| compound | symmetry | method | resistivity from phonons at 300 K (in the basal plane) [μΩ cm] | resistivity from phonons at 300 K (along c) [μΩ cm] | electron-phonon coupling constant λ | electrons' mean free path at 300 K [nm] |
|---|---|---|---|---|---|---|
| tetragonal ScHfAu4 | #123 | DFT (r2SCAN) | 12.18 | 119.0 | 0.194 | 14.40 |